crystal; symmetry; system; experimental value; method; result
Y2CoMnO6; P21/c; -; -; r2SCAN+U; "mass density 5.86 g/cm3; E_hull (compound itself excluded from the hull) -30 meV per atom"
Te3O7; C2; -; -; DFT-r2SCAN; computed bandgap 2.8 eV
CuAlSnS4; Imma; -; -; DFT-r2SCAN; "shear modulus 45 GPa; Young's modulus E 114 GPa"
Cs2TiF6; Fm-3m; -; Cs2TiF6 (P-3m1): density = 4.1 g/cm³; DFT-HSE06; "computed Eg^dir 7.43 eV; mass density 3.66 g/cm3; E_hull (compound itself excluded from the hull) -44 meV per atom"
NaAg2LuF8; I422; -; -; DFT-r2SCAN; "mass density 5.91 g/cm3; E_hull (compound itself excluded from the hull) 1 meV per atom; energy of cohesion 4.15 eV per atom"
NaPH2; I-4; -; -; DFT-HSE06; computed bandgap 3.4 eV
Cs2MnPdCl6; R-3m; -; -; DFT-HSE06; Eg (HSE06) 2.12 eV
MnFeB; P4/mbm; spin polarization neglected; -; DFT-r2SCAN; computed bandgap 0.0 eV